{"compound": "amorphous InGaZnO4 (cooled at 3 K/ps)", "system": "In atom (bonded to 5 O; to 6 O without the defect; 2.40 Å from the defect) at an O vacancy (charge +2; the missing O was bonded to 2 In, 1 Ga and 1 Zn; nearest metals Zn at 2.3 Å, Ga at 2.3 Å, In at 2.4 Å, In at 2.4 Å and Zn at 3.7 Å)", "method": "r²SCAN", "remark": "not checked against measurements; a learned potential made the glass; without the cell's charged background, about 0.2 eV higher per unit of positive charge; with the core hole its sign may differ", "ΔEB(In 1s, initial state) with respect to the pristine-film In average [eV]": -0.13, "ΔEB(In 1s, initial state) with respect to the same site in the defect-free cell [eV]": 0.15}
{"compound": "adsorbed Ni(CH2CHCH2)2 on Al-terminated NiAl(100)", "method": "detailed balance with unit sticking on RPBE//rev-vdW-DF2", "remark": "the same calculation in rev-vdW-DF2 missed its lab check on binding energies", "log10 of the desorption rate constant in s⁻¹ at 200 °C": -3.9, "log10 of the desorption rate constant in s⁻¹ at 300 °C": 0.1, "log10 of the desorption rate constant in s⁻¹ at 400 °C": 2.8}